{"compound": "the reaction RuO(OH)* + H* → RuO* + H2O* on Al/Ru-terminated RuAl(110)", "method": "optB88-vdW//rev-vdW-DF2", "remark": "the same calculation in rev-vdW-DF2 missed its lab check; the saddle is only one stage's, and another may be higher; DFT didn't follow the whole path", "activation energy Ea (reference: reactants adsorbed separately) [eV]": 1.84}
{"compound": "gaseous VEt4", "system": "name: tetraethylvanadium", "method": "G0W0@ωB97X-D3(BJ)//ωB97X-D3(BJ)", "remark": "not checked against measurements", "negative of the energy of occupied level 13 relative to vacuum, counted from the highest, degenerate levels grouped [eV]": 15.4, "negative of the energy of occupied level 14 relative to vacuum, counted from the highest, degenerate levels grouped [eV]": 19.7, "negative of the energy of occupied level 15 relative to vacuum, counted from the highest, degenerate levels grouped [eV]": 23.6}
{"compound": "CuAu-type In0.5Ga0.5As", "system": "indium on the arsenic site (In(As)), an ordered alloy, in its lowest form at each charge", "method": "HSE06", "remark": "the spin is unsure; not checked against measurements", "Ω_rel for q = +2 with EF at the valence-band maximum [Å^3]": 22.1, "charge-state +2 relaxation volume, Fermi level pinned to the conduction band edge [Å^3]": 55.4, "strain derivative of the defect formation energy, dE_f/dε, for biaxial tension in the (001) plane, q = +2, EF at the VBM [meV/%]": -176, "minimum strain derivative of the defect formation energy over orientations, uniaxial tension along [100] of the tetragonal cell, charge state +2, Fermi level at the VBM [meV/%]": -156, "max ∂E_form/∂ε for uniaxial stress along tetragonal [100], tension positive, maximum taken over orientations, charge state q = +2, εF = VBM [meV/%]": -16}
{"compound": "bare m-ZrO2(-111) surface", "system": "surface Zr atom (bonded to 5 O, and to O of the adsorbate; 1.0 Å below the adsorbate-free surface's top heavy atom) beside intact adsorbed acetone, coverage 0.75 per nm²", "method": "PBEsol ΔSCF on r2SCAN+rVV10 geometries", "remark": "its lab check passed, but had no case like this; its calibration, in a metal, may not carry over; a bond of the surface opens; less sure for a transition metal in a compound", "EB(Zr 3d5/2) (adsorbate-free surface E_vac = 0, calibrated to one experimental line) [eV]": 186.16}
{"compound": "amorphous In-Zn oxide (In:Zn = 2:1)", "system": "metal with a share of the trapped electrons at an O vacancy holding one H (charge -1; with two electrons trapped on metals)", "method": "LAK ΔSCF on r2SCAN geometries", "remark": "not checked against measurements; a learned potential made the glass; without the cell's charged background, about 0.2 eV higher per unit of positive charge; most sites may ionize in a larger cell; some sites aren't minima in HSE06; some sites include a lasting rearrangement of the glass; most sites are probably less stable than at charge +1", "avg. ΔBE(In 3d) (32 In sites, vs. mean In BE of the defect-free film) [eV]": -0.34, "In 3d XPS binding-energy shift from the element's average in the defect-free film (lowest of 32 sites occupied by In) [eV]": -0.78, "ΔBE(In 3d) relative to the In mean in the defect-free film (max of 32 In sites) [eV]": 0.09, "ΔEB(In 3d) relative to the In average in the defect-free film (mean of the 5 sites coordinated to 3 O) [eV]": -0.40, "In 3d core-level binding energy shift relative to the In average in the defect-free film, averaged over the 8 sites bonded to 3 O and 1 H [eV]": -0.22, "ΔEB(In 3d) relative to the In average in the defect-free film (mean of the 16 sites coordinated to 4 O) [eV]": -0.33}
{"compound": "amorphous In2O3", "system": "O atom (bonded to 4 In at 2.11 to 2.26 Å) (the lower in coupling of 2 such), defect-free, quenched sample 6", "method": "HSE06 on r2SCAN geometries", "remark": "such values missed their lab check; a learned potential made the glass", "¹⁷O quadrupolar coupling constant C_Q [MHz]": -1.98}
{"compound": "monoclinic HfO2", "system": "selenium-for-oxygen substitution (Se(O)), charge +3, spin 1/2, on the O site with 3 Hf at a mean 2.08 Å, about C1 symmetry", "method": "HSE06", "remark": "this charge is never the stable one", "spin population summed over all Hf atoms [electrons]": 0.05, "spin population summed over all O atoms [electrons]": 0.48, "spin population summed over all Se atoms [electrons]": 0.47}
{"compound": "zincite (ZnO)", "system": "indium-for-zinc substitution neighboring a copper-for-zinc substitution (In(Zn)–Cu(Zn)), in its lowest form at each charge", "method": "r2SCAN", "remark": "not checked against measurements", "Ω_rel for q = +1 with EF at the valence-band maximum [Å^3]": 8.5, "charge-state +1 relaxation volume, Fermi level pinned to the conduction band edge [Å^3]": 10.2, "strain derivative of the defect formation energy, dE_f/dε, for biaxial tension in the (001) plane, q = +1, EF at the VBM [meV/%]": -125, "strain sensitivity of the defect formation energy under [100] uniaxial tensile stress, signed minimum over orientations (q = +1, Fermi level at VBM) [meV/%]": -55, "upper limit over orientations of the formation energy vs. tensile strain slope, uniaxial stress along [100], charge +1, Fermi energy at the valence band edge [meV/%]": -20}
{"compound": "a-GaZnO (Ga:Zn = 1:2)", "system": "O atom (bonded to 1 Ga and 4 Zn; to 1 Ga and 3 Zn without the defect; 3.38 Å from the defect) at interstitial H (charge +1; as a hydroxyl; nearest metals Ga at 2.5 Å, Zn at 2.5 Å, Zn at 2.8 Å, Ga at 3.0 Å and Zn at 3.3 Å)", "method": "LAK on r2SCAN geometries", "remark": "such values missed their lab check; a learned potential made the glass; includes a lasting rearrangement of the glass", "¹⁷O quadrupolar coupling constant C_Q [MHz]": -1.31}
{"compound": "amorphous In-Ga-Zn oxide (In:Ga:Zn = 3:1:1)", "system": "In atom (bonded to 6 O; 3.54 Å from the defect) at an O vacancy holding one H (charge -1; as H on metal; the missing O was bonded to 3 In and 1 Zn; nearest metals In at 2.0 Å, Zn at 2.2 Å, In at 2.3 Å, In at 2.3 Å and Ga at 3.0 Å)", "method": "r2SCAN", "remark": "such values missed their lab check, which had only other elements; a learned potential made the glass; it may ionize in a larger cell; metals trap two of the electrons, and in HSE06 such forms are almost never as stable as charge +1; includes a lasting rearrangement of the glass", "¹¹⁵In C_Q [MHz]": -114, "quadrupolar asymmetry parameter ηQ": 0.48}
{"compound": "a-GaZnO (Ga:Zn = 1:1)", "system": "O atom (bonded to 2 Ga and 2 Zn; 2.73 Å from the defect) at an O vacancy (charge +2; the missing O was bonded to 4 Zn; nearest metals Zn at 1.8 Å, Zn at 2.1 Å, Zn at 2.4 Å, Zn at 2.5 Å and Ga at 3.0 Å)", "method": "LAK on r2SCAN geometries", "remark": "such values missed their lab check; a learned potential made the glass", "¹⁷O quadrupolar coupling constant C_Q [MHz]": 2.93}
{"compound": "the reaction CH2C* → CHC* + H* on Al/Cu-terminated η2-CuAl(001) (axes b < c < a)", "method": "r2SCAN+rVV10//rev-vdW-DF2", "remark": "not checked against measurements", "surface reaction energy ΔE, each adsorbate in its own cell [eV]": 0.46}
{"compound": "a-InGaO (In:Ga = 1:5)", "system": "O atom (bonded to 3 Ga; 2.77 Å from the defect) at an O vacancy (charge 0; the missing O was bonded to 3 Ga; nearest metals Ga at 1.4 Å, Ga at 1.7 Å, Ga at 2.1 Å, Ga at 3.1 Å and Ga at 3.6 Å)", "method": "r2SCAN", "remark": "such values missed their lab check; a learned potential made the glass; the sign means little, as η is near 1", "¹⁷O quadrupolar coupling constant C_Q [MHz]": -2.73, "quadrupolar asymmetry parameter ηQ": 0.91}
{"compound": "HfZrO4", "space_group": "Pc", "system": "Rh on Hf's site, polar orthorhombic phase, Hf and Zr in alternate (001) planes, charge -2, spin 1/2, about C1 symmetry, nucleus: Rh with 5 O at 2.08 to 2.26 Å, part of the defect and with the most spin", "method": "DD-PBE0 on HSE06 geometries", "atomic spin population (Voronoi partitioning) [electrons]": 0.826}
{"compound": "amorphous Al2O3 on β-Ga2O3(-201)", "system": "O atom (bonded to 3 Ga at 1.86 to 2.05 Å; 2.1 Å from the defect's centre; 1.6 Å into the β-Ga2O3 from the interface) at an O vacancy (charge +2; 3.1 Å into the β-Ga2O3 from the interface) in a stack", "method": "r2SCAN ΔSCF on HSE06 geometries", "remark": "atoms' shifts narrowly missed their lab check; one small model of the interface; the glass has partly ordered", "ΔBE of the O 1s level relative to the mean β-Ga2O3 line without the defect [eV]": 0.71}
{"compound": "monoclinic Ga2O3", "system": "interstitial gallium neighboring a magnesium-for-gallium substitution (Ga(i)–Mg(Ga)), charge +1, spin 1/2, on the Ga site with 6 O at a mean 2.00 Å, about C1 symmetry, nucleus: O with 3 Ga at 1.82 to 1.84 Å, 1.82 Å from the atom with the most spin", "method": "HSE06", "remark": "this charge is never the stable one", "Fermi contact hyperfine coupling a_iso of ¹⁷O [MHz]": -88.3, "uniaxial hyperfine constant b of the oxygen-17 nucleus (A∥ = a + 2b) [MHz]": -7.96, "CQ(¹⁷O) [MHz]": 6.20, "electric field gradient asymmetry parameter": 0.01, "atomic spin population (Voronoi partitioning) [electrons]": 0.057, "s-orbital spin population in the atom's PAW sphere [electrons]": 0.010}
{"compound": "dissociation of adsorbed SiH3CH3 into adsorbed CH3 and SiH3 on the Si-terminated (111) surface of C54 TiSi2 carrying 5.9 I atoms per nm²", "system": "1.36 nm² cell", "method": "r2SCAN+rVV10//rev-vdW-DF2", "remark": "not checked against measurements; the surface itself rearranges; the layer has a lower arrangement that the search missed", "surface reaction energy ΔE, each adsorbate in its own cell [eV]": 0.17}
{"compound": "c-BN", "system": "carbon-for-nitrogen substitution neighboring a beryllium-for-boron substitution (C(N)–Be(B)), charge -1, spin 1/2, about C3v symmetry, nucleus: C with 3 B at 1.55 Å and 1 Be at 1.82 Å, part of the defect and with the most spin", "method": "r2SCAN on HSE06 geometries", "atomic spin population (Voronoi partitioning) [electrons]": 0.557}
{"compound": "hexagonal La2O3", "space_group": "P-3m1, No. 164", "system": "hafnium-for-lanthanum substitution neighboring an aluminum-for-lanthanum substitution (Hf(La)–Al(La)), in its lowest form at each charge", "method": "HSE06", "remark": "not checked against measurements", "(+1/-1) transition level above the valence band [eV]": 4.80, "dε(+1/-1)/dP, referenced to the VBM [meV/GPa]": 12, "d(EC − ET)/dp, +1/-1 level [meV/GPa]": -7}
{"compound": "the reaction Si3H8* → SiH3SiH2* + SiH3* on Si-terminated CoSi2(111) precovered with 3.6 CO per nm²", "system": "1.12 nm² cell", "method": "optB88-vdW//rev-vdW-DF2", "remark": "not checked against measurements; an adsorbed state may be short-lived", "surface reaction energy ΔE, each adsorbate in its own cell [eV]": -0.68}
{"compound": "decomposition of RhCl3* to RhCl2* + Cl* over Al/Rh-terminated RhAl(110) in the presence of preadsorbed atomic hydrogen (11.9 atoms/nm²)", "system": "1.01 nm² cell", "method": "r2SCAN+rVV10//rev-vdW-DF2", "remark": "the same calculation in rev-vdW-DF2 missed its lab check on clean surfaces' barriers; it may split as it lands", "activation energy from the adsorbed reactant [eV]": 0.51}
{"compound": "Si(111), with one H on each top Si atom, then modified (H replaced by I: 7.8 per nm²)", "system": "recoil ejection of I from the surface, kick along the outward normal to the I atom, which has 1 I-Si bond to the surface and is outermost, 1.15 nm² cell at 0 K", "method": "PBEsol on r2SCAN geometries", "remark": "the same calculation in r2SCAN missed its lab check on differences between elements' cohesive energies", "E_removal (neutral I to infinite separation, unrelaxed) [eV]": 2.78}
{"compound": "Y at the Σ11 (332)[1-10] symmetric tilt grain boundary in bcc Mo", "system": "substituting for Mo 2.5 Å from the boundary plane, one solute atom per 0.93 nm²", "method": "r2SCAN", "remark": "this method missed its lab check", "solute segregation energy, referenced to a substitutional site in bulk Mo (negative values favour segregation) [eV]": -1.03}
{"compound": "initially bare anatase TiO2(001), after replacing 10.9 O per nm² by S", "system": "1.28 nm² cell", "method": "HSE06//r2SCAN+rVV10", "remark": "a rebuilt layer, which a real surface needn't reach; the starting surface has a lower form", "vacuum level offset between the modified and unmodified surfaces (modified minus unmodified), referenced to the bulk-like region of the slab [eV]": 1.39}
{"compound": "MFM capacitor at V = 0 (film: Pca21 Hf0.5Zr0.5O2 (001), both electrodes: TaN (111) with Ta termination)", "system": "8 cation planes thick, ordered alloy, rock-salt TaN strained to fit the film, abrupt single-domain model, polarization counted from cubic fluorite, with 1/2 N added for each outermost cation at its top interface, polarized toward the top interface, at the interface that the polarization points away from", "method": "r2SCAN+rVV10", "remark": "not checked against measurements; an electrode reconstructed; the film became distorted at an interface", "areal density of Zr(film)–Ta(electrode) contacts [per nm²]": 13.9, "shortest distance from a film zirconium atom to an electrode tantalum atom [angstrom]": 2.98, "mean separation of film Zr and electrode Ta atoms in contact across the interface [angstrom]": 3.46}
{"compound": "the reaction Rh(EtCp)(chd)* → Rh(chd)* + (EtCp)* on Rh(111) precovered with 10.2 H per nm²", "system": "1.57 nm² cell, chd: 1,3-cyclohexadiene", "method": "harmonic transition-state theory on r2SCAN+rVV10//rev-vdW-DF2", "remark": "the same calculation in rev-vdW-DF2 missed its lab check on clean surfaces' barriers; any barrier to entering the layer is left out; DFT didn't follow the whole path; the saddle is mainly another motion than the bond's breaking; the slab's lower magnetic state isn't used; may be too fast, as any rise to the separated fragments isn't counted", "log10 of the reactive sticking coefficient at 300 °C, neglecting site blocking by the layer": 0.0}
{"compound": "ZnTe (space group F-43m) doped with 2.8×10²⁰ cm⁻³ Li occupying 1.56% of the Zn sublattice", "system": "periodic array of neutral dopants, at the undoped r2SCAN+rVV10 lattice, no spin-orbit coupling", "method": "LAK on r2SCAN geometries", "remark": "not checked against measurements", "ratio of free-hole concentration to dopant concentration": 1}
{"compound": "decomposition of surface-bound CH3OH to surface-bound CH3O and H on Ru(0001) with 5.9 coadsorbed CH3 per nm²", "system": "1.02 nm² cell", "method": "optB88-vdW//rev-vdW-DF2", "remark": "the same calculation in rev-vdW-DF2 missed its lab check on clean surfaces' barriers; any barrier to entering the layer is left out", "Ea,app (from the gas-phase reactant) [eV]": -0.05}
{"compound": "one Ta atom on free-standing pristine monolayer h-BN, at 2% biaxial tension", "system": "at the transition state for passing through", "method": "r2SCAN+rVV10", "energy required to deform the sheet [eV]": 12.22}
{"compound": "gas-phase dissociation YEt2(NH2) → YEt2 + NH2", "method": "ωB97M-V//ωB97X-D3(BJ)", "remark": "not checked against measurements", "dissociation energy at 0 K [eV]": 4.36}
{"compound": "bulk solid MgO", "space_group": "Fm-3m", "system": "etch reaction MgO(s) + 2 HCl(g) + DME(g) → MgCl2(DME)(g) + H2O(g) (DME = 1,2-dimethoxyethane)", "method": "RPBE//r2SCAN+rVV10", "remark": "only r2SCAN+rVV10 has a lab check's verdict", "ΔE_rxn per atom removed (overall reaction) [eV]": -0.64}
{"compound": "bare Pt(111) slab", "system": "C atom (in CH3; bonded to 3 H, and to Pt of the surface) of the adsorbed product of the step SiMe3* → SiMe2* + Me* (earlier: SiMe3(NMe2) dissociates at its bond to NMe2), coverage 0.94 per nm²", "method": "r2SCAN ΔSCF on r2SCAN+rVV10 geometries", "remark": "its lab check passed, but had no case like this; the program warned about the relaxation's electronic state; the product may have lower forms", "C 1s core-level binding energy relative to EF (calibrated against one experimental peak) [eV]": 283.13}